{"compound": "HfZrTaS6", "space_group": "P3m1", "system": "at p = 0.5 GPa", "method": "r2SCAN+D3(BJ)", "near-Fermi-level density of states (DOS, window half-width ≈ 0.2 eV) [states/eV per atom]": 0.283}